First-principles data

crystal & system & theory & remark & result \\
\hline
H$_2$S on clean GaSb(110) & undissociated, 0.63 molecules/nm² & RPBE-D3//r²SCAN+rVV10 & the same calculation in r2SCAN+rVV10 missed its lab check & adsorption energy (negative if bound) -0.64 eV \\
amorphous indium gallium zinc oxide with an atomic ratio of In:Ga:Zn = 1:1:4 & Ga atom (bonded to 4 O at 1.85 to 1.90 Å), undefected host, quenched structure no. 2 & r²SCAN with semicore states & such values missed their lab check; a learned potential made the glass & ⁷¹Ga NMR quadrupolar coupling parameter C_Q 23.2 MHz \\
corundum-type Ga$_2$O$_3$ & C interstitial defect (C$_{\mathrm{i}}$) & r²SCAN with HSE06 band edges & a lower state may be missing; a charge may not be stable; an unsure finite-size correction; the host's gap may be too narrow & (+4/+2) level relative to the valence band maximum 3.12 eV; (+4/+2) level's depth below the conduction band minimum 1.52 eV \\
Ti(NMe2)4 adsorbed on bare AlN(10-10) & coverage 0.59 per nm², intact & r²SCAN+rVV10 & partly dissociated, with a bond stretched by over 18% & Bader net charge on the adsorbed molecule or its fragments -0.37 e; vacuum-level change caused by the adsorbate -0.90 eV \\
elementary step SiH$_2$Br$_2$* → SiHBr$_2$* + H* over the silicon-terminated (021) facet of C49-phase TiSi$_2$ (axis convention a < c < b) & - & optB88-vdW//rev-vdW-DF2 & the same calculation in rev-vdW-DF2 missed its lab check; DFT didn't follow the whole path & E$_a$ from the adsorbed reactant 0.21 eV; TS energy vs. gas-phase reactant -0.28 eV \\
a-InZnO (In:Zn = 1:3) & O atom (bonded to 2 In and 2 Zn at 1.93 to 2.31 Å), undefected host, quenched structure no. 4 & LAK on r²SCAN geometries & such values missed their lab check; a learned potential made the glass & ¹⁷O C_Q 1.96 MHz \\
amorphous indium gallium zinc oxide with an atomic ratio of In:Ga:Zn = 4:1:1 & O atom (bonded to 3 In and 1 Zn; 3.00 Å from the defect) at interstitial H (charge -1; as a hydroxyl; nearest metals Ga at 2.3 Å, In at 2.4 Å, In at 2.6 Å, Zn at 2.7 Å and In at 2.7 Å) & LAK on r²SCAN geometries & such values missed their lab check; a learned potential made the glass; metals trap two of the electrons, and in HSE06 such forms are almost never as stable as charge +1 & ¹⁷O C_Q 2.39 MHz \\
TiN(001)–amorphous HfO$_2$–TiN(001) junction with O added at an areal density of 5.2 nm⁻² & added O atom (bonded to 1 Ti at 1.80 Å and 2 Hf at 2.17 to 2.24 Å; 1.8 Å into the amorphous HfO2 from the electrode's outer plane) at interstitial O (1.8 Å into the amorphous HfO2 from the electrode's outer plane) in a stack & LAK ΔSCF on r²SCAN geometries & atoms' shifts narrowly missed their lab check; one small model of the interface; the stack has a lower, rebuilt form; includes a wider rearrangement of the stack; atoms move off their sites; the shift's zero is unsure by a few tenths of an eV & O 1s core-level shift (CLS) referenced to the average binding energy 3 to 5.5 Å from the metal in amorphous HfO$_2$ with the defect absent -0.21 eV \\